Computed values

At the r2SCAN+rVV10 level, Nb-doped 2H-WSe2 monolayer (free-standing) with Nb replacing W and a neighbouring adsorbed H atom (remark: the same atoms are lower as another defect; such values missed their lab check) shows a (0/-) thermodynamic transition level above the valence band edge of 1.82 eV, a (0/-) thermodynamic transition level below the conduction band edge of -0.11 eV and a defect level ε(0/-1) with respect to the vacuum level of -3.53 eV. At the DD-r2SCAN level, F at an interstitial site (F_i) in InGaZnO4 (space group P2/m) (no cation disorder, net spin moment per supercell 1 μB in charge state 0 and 0 μB in charge state -1) shows a (0/-) thermodynamic transition level above the valence band edge of 1.55 eV and a (0/-) thermodynamic transition level below the conduction band edge of 2.54 eV. At the r2SCAN with HSE06 band edges level, Mg-site Mo (Mo_Mg) in normal spinel MgAl2O4 (remark: less sure for a partly filled d or f shell; an unsure finite-size correction; the host's gap may be too narrow) shows a (4+/3+) thermodynamic transition level above the valence band edge of 1.25 eV, a (4+/3+) thermodynamic transition level below the conduction band edge of 5.93 eV, a (3+/2+) thermodynamic transition level above the valence band edge of 1.73 eV and a (3+/2+) thermodynamic transition level below the conduction band edge of 5.45 eV. At the r2SCAN with HSE06 band edges level, Ti at an interstitial site (Ti_i) in cubic ZnSe (remark: a lower state may be missing; less sure for a partly filled d or f shell; a charge may not be stable; an unsure finite-size correction; the host's gap may be too narrow) shows a (4+/3+) thermodynamic transition level above the valence band edge of 0.17 eV, a (4+/3+) thermodynamic transition level below the conduction band edge of 2.25 eV, a (3+/2+) thermodynamic transition level above the valence band edge of 0.25 eV and a (3+/2+) thermodynamic transition level below the conduction band edge of 2.17 eV. At the DD-RSH-CAM level, Ti-site Cu (Cu_Ti) in tetragonal BaTiO3 (space group P4mm) (remark: the perfect host is probably unstable at 0 K; less sure for a partly filled d or f shell; this method missed its lab check) shows a (-/2-) thermodynamic transition level above the valence band edge of 1.06 eV and a (-/2-) thermodynamic transition level below the conduction band edge of 3.29 eV. According to r2SCAN meta-GGA, C on Si's site next to interstitial Cr in diamond cubic Si (space group Fd-3m) (in its lowest form at each charge) (remark: the pair may not be bound) has a (+/0) thermodynamic transition level above the valence band edge of 0.28 eV, a d(ET − EV)/dp, +1/0 level of 41 meV/GPa and a d(EC − ET)/dp, +1/0 level of -59 meV/GPa. According to HSE06 hybrid DFT, Al-site Pt (Pt_Al) in sapphire (Al2O3) (remark: spin-orbit coupling matters here, and is left out; less sure for a partly filled d or f shell; a charge may not be stable; the host's gap may be too narrow) has a (-/2-) thermodynamic transition level above the valence band edge of 6.09 eV, a (-/2-) thermodynamic transition level below the conduction band edge of 2.02 eV, a (2-/3-) thermodynamic transition level above the valence band edge of 6.12 eV and a (2-/3-) thermodynamic transition level below the conduction band edge of 1.99 eV. According to DD-r2SCAN, Ga-site As (As_Ga) in wurtzite GaN (overall spin moment 0 μB when the defect charge is +2, 1 μB when it is +1) (remark: one charge is never the lowest (negative U)) has a (2+/+) thermodynamic transition level above the valence band edge of 3.17 eV and a (2+/+) thermodynamic transition level below the conduction band edge of 0.52 eV. At the r2SCAN meta-GGA level, Hf-site Pt (Pt_Hf) in HfZrO4 (space group Pc) (net spin moment: 1 μB for charge -1, 0 μB for charge -2, metastable defect configuration for charge -1) (remark: this method missed its lab check) shows a (-/2-) thermodynamic transition level above the valence band edge of 1.41 eV and a (-/2-) thermodynamic transition level below the conduction band edge of 3.06 eV. At the HSE06 hybrid DFT level, Cr at an interstitial site (Cr_i) in tetragonal PbTiO3 (remark: a lower state may be missing; a less sure level; less sure for a partly filled d or f shell; the host's gap is unsure; this method missed its lab check) shows a (3+/2+) thermodynamic transition level above the valence band edge of 0.83 eV and a (3+/2+) thermodynamic transition level below the conduction band edge of 2.32 eV. According to r2SCAN meta-GGA, the Y–vacancy complex (Y_Al–V_Al) in 2H-AlN (net spin moment: 2 μB for charge -1, 1 μB for charge -2, metastable defect configuration for charge -1) (remark: this method missed its lab check) has a (-/2-) thermodynamic transition level above the valence band edge of 1.69 eV and a (-/2-) thermodynamic transition level below the conduction band edge of 3.22 eV. At the DD-r2SCAN level, the Si vacancy (V_Si) in β-Si3N4 (overall spin moment 1 μB when the defect charge is -1, 0 μB when it is -2) shows a (-/2-) thermodynamic transition level above the valence band edge of 2.31 eV and a (-/2-) thermodynamic transition level below the conduction band edge of 4.64 eV. According to HSE06 hybrid DFT, Cu-for-Hf substitution in a freestanding 1T-phase HfS2 monolayer (remark: the defect holds the carrier little better than the perfect sheet does; an unsure charge correction; such values missed their lab check) has a (2+/+) thermodynamic transition level above the valence band edge of -0.40 eV, a (2+/+) thermodynamic transition level below the conduction band edge of 2.58 eV and a defect level ε(+2/+1) with respect to the vacuum level of -7.45 eV. According to r2SCAN with HSE06 band edges + a hydrogenic model with r2SCAN's band mass, Ge-site Be (Be_Ge) in GeSi3 (space group P-4m2) (ordered alloy) (remark: this method missed its lab check) has a (0/-) thermodynamic transition level above the valence band edge of 0.03 eV, a (0/-) thermodynamic transition level below the conduction band edge of 0.90 eV, a (-/2-) thermodynamic transition level above the valence band edge of 0.11 eV and a (-/2-) thermodynamic transition level below the conduction band edge of 0.81 eV. According to G₀W₀@r2SCAN + r2SCAN relaxation energies, W at an interstitial site (W_i) in trigonal YOF (remark: a lower state may be missing; spin-orbit coupling matters here, and is left out; less sure for a partly filled d or f shell; the host's gap may be too narrow; not converged with the cell's size; not checked against measurements) has a (2+/+) thermodynamic transition level above the valence band edge of 4.83 eV and a (+/0) thermodynamic transition level above the valence band edge of 5.93 eV. At the r2SCAN+rVV10 with HSE06 band edges level, Mo-site Cr (Cr_Mo) in molybdenite (MoS2) (space group P63/mmc) (remark: less sure for a partly filled d or f shell; this method missed its lab check) shows a (0/-) thermodynamic transition level above the valence band edge of 1.10 eV and a (0/-) thermodynamic transition level below the conduction band edge of 0.37 eV.